SnMgAg$_{2}$Te$_{4}$ in I$\bar{4}$ / r2SCAN with spin–orbit coupling (remark: The undoped crystal's own electrons and holes change the coefficient by 10 μV/K or more up to 10¹⁸ per cm³ at 600 K and up to 10¹⁹ at 900 K, and the second set's often at heavier doping and lower temperature too. Those values, of which some even have their sign reversed, hang on the gap, and on giving electrons and holes the same relaxation time. r2SCAN usually makes a gap too narrow. HSE06 gives these bands a gap of 0.89 eV) / Seebeck coefficient α at 300 K without doping -509 μV K⁻¹ / Seebeck coefficient α at 600 K without doping -216 μV K⁻¹ / Seebeck coefficient α at 900 K without doping -109 μV K⁻¹
ordered CaSe$_{0.5}$S$_{0.5}$ in R$\bar{3}$m / r²SCAN / V/N 24.6 A^3/atom
InSbTe3 in P21/m, holes / r2SCAN with spin–orbit coupling (remark: The undoped crystal's own electrons and holes change the coefficient by 10 μV/K or more up to 10²⁰ per cm³ at 300 K, up to 10²¹ at 600 K and up to 10²¹ at 900 K, and the second set's often at heavier doping and lower temperature too. Those values, of which some even have their sign reversed, hang on the overlap, and on giving electrons and holes the same relaxation time. r2SCAN can close a real gap. HSE06 gives these bands no gap) / Seebeck coefficient at 300 K and a carrier concentration of 1e+18 cm⁻³ 1 μV K⁻¹ / Seebeck coefficient at 300 K and a carrier concentration of 1e+19 cm⁻³ 6 μV K⁻¹ / Seebeck coefficient at 300 K and a carrier concentration of 1e+20 cm⁻³ 40 μV K⁻¹ / Seebeck coefficient at 300 K and a carrier concentration of 1e+21 cm⁻³ 42 μV K⁻¹
MgBaTe$_{2}$O$_{7}$ in Ama2 / r²SCAN / mean on-site interatomic force constant (IFC) for Ba 87 N/m / mean on-site interatomic force constant (IFC) for Mg 179 N/m / mean on-site interatomic force constant (IFC) for Te 591 N/m / mean on-site interatomic force constant (IFC) for O 220 N/m
stannite CdAg$_{2}$GeSe$_{4}$ in I$\bar{4}$2m, hole carriers / HSE06 with spin–orbit coupling / Seebeck coefficient at 300 K and a carrier concentration of 1e+18 cm⁻³ 440 μV K⁻¹ / Seebeck coefficient at 300 K and a carrier concentration of 1e+19 cm⁻³ 264 μV K⁻¹ / Seebeck coefficient at 300 K and a carrier concentration of 1e+20 cm⁻³ 137 μV K⁻¹ / Seebeck coefficient at 300 K and a carrier concentration of 1e+21 cm⁻³ 70 μV K⁻¹
TiSe$_{2}$ in R$\bar{3}$m / r2SCAN+rVV10 (remark: In frozen waves, with the same functional and other k-points, the mode nearest to the one at 123 cm⁻¹ lies at 134, so that frequency is doubtful) / wavenumber shift per unit pressure of the highest-lying mode 2.4 cm-1/GPa / Grüneisen parameter of the highest-frequency mode 0.19 / minimum mode Grüneisen parameter γ$_{min}$ (ω ≥ 50 cm-1) 0.19 / elastic bulk modulus 24 GPa
TlAlSe2 in I4/mcm / r2SCAN and r2SCAN+rVV10 / high-frequency relative permittivity 7.62 / ionic dielectric constant ε$_{ion}$ 20.8 / RI 2.76 / birefringence δ 0.105 / reflectance in the transparent region below the gap 0.219 / electronic contribution to the polarizability 17.0 Å³ per formula unit
CaB2O4 in Pbcn, electrons / r2SCAN with spin–orbit coupling / Seebeck coefficient at 300 K and a carrier concentration of 1e+18 cm⁻³ -414 μV K⁻¹ / Seebeck coefficient at 300 K and a carrier concentration of 1e+19 cm⁻³ -223 μV K⁻¹ / Seebeck coefficient at 300 K and a carrier concentration of 1e+20 cm⁻³ -74 μV K⁻¹